* amorphous SiO2 with 4.1 OH per nm², reaction Hacac → acac* + H* (by O-H scission, opening one of the surface's Si-O bonds; Hacac = acetylacetone (enol)), 1.45 nm² cell, gas at 10 Pa: transition-state theory on optB88-vdW//r2SCAN+rVV10 (remark: r2SCAN+rVV10 missed its lab check on sticking probabilities; one patch of a glass that a learned potential made; the product can fall back, so it assumes a further step that takes 1 s; the slab has a lower form; with estimated vibrations) log10 of the net rate per site in s⁻¹ at 150 °C, ignoring competing reactions -4.3, log10 of the net rate per site in s⁻¹ at 250 °C, ignoring competing reactions -5.3, log10 of the net rate per site in s⁻¹ at 350 °C, ignoring competing reactions -6.9, log10 of the net rate per site in s⁻¹ at 450 °C, ignoring competing reactions -8.0